Calculated properties

Task: estimate the PBEsol on r²SCAN geometries result for Pd dissolved interstitially in a-SiCN:H with 39% H (q = +2, midgap Fermi level, mean over the most stable site in each supercell) (remark: not checked against measurements; the glass is a bond-switching model; the glass settled further in some cells).
Answer: solution energy with bulk palladium as the reference state 3.72 eV and solution energy relative to a free Pd atom -0.73 eV

Q: What does RPBE on r²SCAN geometries give for the point defect Ge_Al in AlIr in Pm3̄m (remark: not checked against measurements)?
A: The solution energy of Ge relative to bulk Ge and bulk Al is 2.53 eV.